Computed values

Formula & System & Theory & Remark & Direction-averaged optical permittivity \\
\hline
P42/nmc Hf0.5Zr0.5O2 containing 3.12 cation% Al, 3.12 cation% Gd and compensating vacancies on 1.56% of O sites & σ = 0, single SQS configuration, Hf15Zr15AlGdO63 & DFT (PBEsol) & not checked against measurements; the tetragonal cell is distorted, and is tetragonal only on average & 5.26 \\
Y,Ce-codoped m-HfO2 (P21/c), 6.25% Y and 3.12% Ce per cation site, compensating V_O on 1.56% of O sites & σ = 0, single SQS configuration, Hf29Y2CeO63 & DFT (PBEsol) & not checked against measurements & 4.99 \\
Sc-doped, O-deficient tetragonal HfO2 (P42/nmc) with Sc on 12.5% of cation sites and compensating vacancies on 3.12% of O sites & on a (001) polar-phase template at 0% epitaxial strain, in its own energetically favored orientation, one Hf28Sc4O62 quasirandom configuration & DFT (PBEsol) & not checked against measurements; the tetragonal cell is distorted, and is tetragonal only on average & 5.05 \\
t-phase HfO2 (P42/nmc) doped with 6.25% La (cation-site basis) and 3.12% H (anion-site basis) & σ = 0, single SQS configuration, Hf30La2O62H2 & HSE06 hybrid DFT & not checked against measurements; the tetragonal cell is distorted, and is tetragonal only on average & 4.46 \\
P21/c monoclinic phase of Hf0.5Zr0.5O2 with Ag dopants at 6.25% of cation sites and charge-neutralizing O vacancies at 4.69% of sites & σ = 0, single SQS configuration, Hf15Zr15Ag2O61 & r2SCAN+rVV10 & not checked against measurements & 4.72 \\
tetragonal (P42/nmc) ZrO2 co-doped with 12.5 at.% La and 6.25 at.% Mo (cation basis) & σ = 0, single SQS configuration, Zr26La4Mo2O64 & HSE06 hybrid DFT & not checked against measurements; the tetragonal cell is distorted, and is tetragonal only on average & 4.66 \\
monoclinic (P21/c) ZrO2 with Sc on 6.25% of the cation sites and W on 3.12% of the cation sites & stress-free, one quasi-random Zr29Sc2WO64 cell & r2SCAN meta-GGA & not checked against measurements & 4.90 \\
tetragonal (P42/nmc) Hf0.5Zr0.5O2 with Ge on 3.12% of the cation sites and Ce on 3.12% of the cation sites & stress-free, one quasi-random Hf15Zr15GeCeO64 cell & r2SCAN meta-GGA & not checked against measurements & 4.94 \\
tetragonal (P42/nmc) HfO2 with Lu on 6.25% of the cation sites and compensating vacancies on 1.56% of the O sites & clamped to the polar phase's (001) plane at -2% biaxial strain, in its own lowest orientation, one quasi-random Hf30Lu2O63 cell & DFT-LDA & not checked against measurements & 5.18 \\
polar orthorhombic (Pca21) ZrO2 with Ho on 18.8% of the cation sites and compensating vacancies on 4.69% of the O sites & stress-free, one quasi-random Zr26Ho6O61 cell & HSE06 hybrid DFT & not checked against measurements; the polar phase is strongly distorted; a more distorted form of the stress-free polar phase is lower & 4.47 \\
P21/c monoclinic phase of HfO2 with Ho dopants at 6.25% of cation sites and charge-neutralizing O vacancies at 1.56% of sites & σ = 0, single SQS configuration, Hf30Ho2O63 & r2SCAN meta-GGA & not checked against measurements & 4.48 \\
P21/c monoclinic phase of Hf0.25Zr0.75O2 with Ca dopants at 6.25% of cation sites and charge-neutralizing O vacancies at 3.12% of sites & σ = 0, single SQS configuration, Zr23Hf7Ca2O62 & HSE06 hybrid DFT & not checked against measurements & 4.33 \\